Computed values

- Sr5Pd2Ag (Fmmm, no. 69): r²SCAN+SOC density of states within about 0.4 eV of the Fermi level 0.583 states/eV per atom
- CoCuIn (Cmcm, no. 63), Au_Co, 1 in every 8 substituted: r2SCAN density of states within about 0.4 eV of the Fermi level 0.495 states/eV per atom, spin polarisation near the Fermi level -5.17 %, net spin moment of the cell 1.63 μB, largest spin moment on one atom 1.767 μB
- Nb3S4 (P63/m, no. 176), Al_Nb, 1 in every 12 substituted: HSE06 density of states within about 0.4 eV of the Fermi level 0.146 states/eV per atom
- Ti5GaSb2 (I4/mcm, no. 140), neutral V_Ga, supercell size: 32 atoms: HSE06 density of states within about 0.4 eV of the Fermi level 0.620 states/eV per atom
- Th5Pb3 (P63/mcm), Ga substituting for Pb, 1 in 12: PBEsol density of states within about 0.4 eV of the Fermi level 0.976 states/eV per atom
- Y5AuSe4 (I4/m, no. 87), La_Y (next to 2 Au and 4 Se), 1 in every 20 substituted: PBEsol density of states within about 0.4 eV of the Fermi level 0.458 states/eV per atom
- La2IrPt3Si4 (P-4m2, no. 115), neutral La_Pt (4-fold site), supercell size: 40 atoms: r²SCAN-L density of states within about 0.4 eV of the Fermi level 0.444 states/eV per atom
- Zr3Pd2Al (P4/mmm), Y substituting for Zr (next to 4 Al, 4 Pd and 4 Zr), 1 in 12: LDA density of states within about 0.4 eV of the Fermi level 0.923 states/eV per atom
- CaLaPt4Sn2 (P-6m2, no. 187): HSE06 density of states within about 0.4 eV of the Fermi level 0.411 states/eV per atom
- YCo3Cu2 (P6/mmm, no. 191), neutral B_i, supercell size: 36 atoms: BEEF-vdW density of states within about 0.4 eV of the Fermi level 0.816 states/eV per atom, spin polarisation near the Fermi level -47.73 %, net spin moment of the cell 21.39 μB, largest spin moment on one atom 1.525 μB
- Sr2Pt4AlSi3 (P-4m2, no. 115), neutral V_Pt (site 3 of 3), supercell size: 30 atoms: mBEEF density of states within about 0.4 eV of the Fermi level 0.424 states/eV per atom
- La2Ir4AlSn3 (P-4m2), neutral H interstitial, 30-atom cell: PBEsol density of states within about 0.4 eV of the Fermi level 0.573 states/eV per atom
- Ca2Mg6Y (P6/mmm, no. 191), neutral Ca_Mg, supercell size: 27 atoms: HSEsol density of states within about 0.4 eV of the Fermi level 0.682 states/eV per atom
- AlB2-type HfB2 (P6/mmm), Al substituting for Hf, 12.5% Al: OFR2 density of states within about 0.4 eV of the Fermi level 0.090 states/eV per atom
- TaNbCu3Al3 (P4mm): rev-vdW-DF2 density of states within about 0.4 eV of the Fermi level 0.546 states/eV per atom
- Sc4CSe3 (Cmmm, no. 65): r2SCAN density of states within about 0.4 eV of the Fermi level 0.349 states/eV per atom, shear modulus (Hill average) 67.82 GPa, Young's modulus (Hill average) 165.7 GPa, Poisson's ratio (Hill average) 0.222, longitudinal speed of sound in a polycrystal 6.273 km/s, transverse speed of sound in a polycrystal 3.750 km/s
- Ti5Ge3 (Fmmm, no. 69): PBEsol density of states within about 0.4 eV of the Fermi level 1.016 states/eV per atom
- Ta2NbWS8 (P-6m2), neutral S vacancy (site 3 of 4), 36-atom cell: HSE06+D3(BJ) density of states within about 0.4 eV of the Fermi level 0.356 states/eV per atom
- La2FeRhGe4 (Pm, no. 6): r2SCAN density of states within about 0.4 eV of the Fermi level 0.441 states/eV per atom
- NbNi (Pmma): r2SCAN density of states within about 0.4 eV of the Fermi level 0.957 states/eV per atom
- Ti2PBi (P63/mmc), C substituting for P, 1 in 8: r²SCAN+SOC density of states within about 0.4 eV of the Fermi level 0.584 states/eV per atom
- Fe2CoNi5 (Pbam, no. 55): r2SCAN density of states within about 0.4 eV of the Fermi level 0.536 states/eV per atom, spin polarisation near the Fermi level -49.60 %, largest spin moment on one atom 3.133 μB
- Zr5Pb3 (P63/mcm, no. 193), Sn_Pb, 1 in every 12 substituted: r2SCAN density of states within about 0.4 eV of the Fermi level 0.638 states/eV per atom
- Zr2Fe2Cu (C2/c, no. 15): PBEsol density of states within about 0.4 eV of the Fermi level 1.122 states/eV per atom